Calculated properties

Within LAK on r2SCAN geometries, an In atom (neighbours O at 2.06, 2.07, 2.12, 2.22, 2.37 and 2.42 Å; nearest metal Zn at 2.96 Å; 4.57 Å from the defect) at an O vacancy (charge +1; the missing O was bonded to 3 In and 1 Ga; nearest metals In at 1.7 Å, Ga at 2.0 Å, In at 2.5 Å, In at 2.5 Å and Zn at 3.3 Å) in low-density non-crystalline InGaZnO4 (mass density 5.53 g/cm³) (remark: a learned potential made the glass; this form is never the stable one in HSE06) is found to have a s-channel spin population in the atom's projector augmented-wave sphere of 0.002 electrons, a l = 1 projected spin population in the atom's PAW augmentation sphere of 0.001 electrons and a d-projected spin population within the atomic PAW sphere of 0.000 electrons.